Calculated properties

Formula  System  Theory  Mean S–Ge distance over 2 neighbors of the defect S atom in a 64-site cell with one k-point [angstrom]  net μ<sub>spin</sub> [μ_B]
diamond-cubic germanium  Bi<sub>Ge</sub>–S<sub>Ge</sub> pair, defect charge -1, Cs point symmetry, lattice constants taken from experiment  r²SCAN  2.279  0